Calculated properties

r²SCAN+rVV10 gives wurtzite Al0.67Sc0.33N alloyed with Y at 16.7% of the cation sites (uniform switching path through layered-hexagonal, (0001) film, ε_biax = +3%, one quasirandom Al24Sc16Y8N48 cell) a Ps = ΔP/2 along the c axis of 64.0 μC/cm², a mean distance moved by the anions relative to the cations of 0.633 angstrom and a Z* of an anion averaged over its travel of -3.21 e.

HISS gives Si-site Au in zinc-blende Si0.5Ge0.5 (F-43m, #216) (atomically ordered alloy, net magnetization 2 μB/cell (q = +1), 1 μB/cell (q = 0)) (remark: the spin is unsure; such values missed their lab check) a full width at half maximum of the emission band at 0 K for electron capture at charge +1 of 0.04 eV and an emission FWHM at 0 K for hole capture in charge state 0 of 0.10 eV.

DFT-r2SCAN gives an H atom (neighbours Zn at 1.61 Å (which has 2 O), Zn at 2.00 Å (4 O); nearest O at 2.47 and 2.80 Å) at an O vacancy with one H 2.2 Å away (charge -1; as H on metal; the missing O was bonded to 1 Ga and 2 Zn; the metals nearest to the vacant site are Zn at 1.6 Å, Ga at 1.7 Å, Zn at 1.7 Å, Zn at 2.7 Å and Zn at 3.3 Å) in amorphous InGaZnO4 (remark: such values missed their lab check, which had only other elements; a learned potential made the glass; it may ionize in a larger cell; metals trap two of the electrons, and in HSE06 such forms are almost never as stable as charge +1) a quadrupolar coupling C_Q(²H) of 0.067 MHz and a quadrupole asymmetry parameter η of 0.07.

HISS predicts that Mo on Zn's site in wurtzite ZnO (P63mc) (net spin 1 μB at charge +3 and 2 μB at charge +2) (remark: such values missed their lab check) has a ΔE_rel at q = +3, initial geometry q = +2 of 1.10 eV, a dimensionless Huang–Rhys coupling constant S for the defect relaxing in charge state +3 from its charge +2 geometry of 29, an effective mode energy in charge state +3, one-dimensional +3/+2 configuration coordinate of 34 meV, a ΔE_rel at q = +2, initial geometry q = +3 of 1.18 eV, a dimensionless Huang–Rhys coupling constant S for the defect relaxing in charge state +2 from its charge +3 geometry of 31 and an effective mode energy in charge state +2, one-dimensional +3/+2 configuration coordinate of 35 meV.

RPBE gives grain-boundary diffusion of Si along the (11-23)[1-100] symmetric tilt boundary of hcp Ru (remark: the same calculation in r2SCAN missed its lab check) a [1-100] diffusion activation energy, migration plus any defect formation of 1.50 eV, a [11-2-2] diffusion activation energy, migration plus any defect formation of 2.53 eV, an activation energy difference relative to bulk diffusion, along the easiest direction of -2.52 eV and a difference between grain-boundary and bulk activation energies plus segregation energy (lowest-barrier direction) of -3.49 eV.

DD-PBE0 on HSE06 geometries gives a complex of Hf-site Ba and a vacancy on the O sublattice in baddeleyite-type HfO2 (charge -3, spin 1/2, on the O site with 3 Hf at a mean 2.08 Å, about C1 symmetry, nucleus: Hf with 6 O at 2.02 to 2.32 Å, 3.25 Å from the atom with the most spin) (remark: hardly checked against measurements for such a metal; the orbital term is left out, and may be large; the isotropic part lacks core polarization) a ¹⁷⁷Hf isotropic hyperfine parameter a_iso of 13.9 MHz and an axial part (A∥ − A_iso)/2 of the ¹⁷⁷Hf hyperfine tensor of 4.32 MHz.

DFT-r2SCAN predicts that chlorine substituting for oxygen in amorphous indium gallium oxide with In:Ga = 1:1 (in place of an O atom that had two Ga neighbors at 1.84 and 1.86 Å and one In neighbor at 2.08 Å) (remark: a learned potential made the glass; not checked against measurements; one site in one model; a lower form exists; includes a lasting rearrangement of the glass) has a Fermi level, counted upwards from the conduction band minimum, at which the ion takes two electrons and parts into a neutral O vacancy and a distant ion (charge +1) of 0.60 eV.

RPBE on r²SCAN geometries gives vacancy-mediated Sb diffusion in W (Im-3m, #229) (replacing tungsten, with a tungsten-site vacancy as its partner) (remark: not checked against measurements) a migration energy for three-dimensional diffusion of 2.29 eV, an E_saddle,max (solute hops) − E_min (solute–vacancy pair) of 0.39 eV and a binding energy of the solute–vacancy pair (positive values mean binding) of 0.98 eV.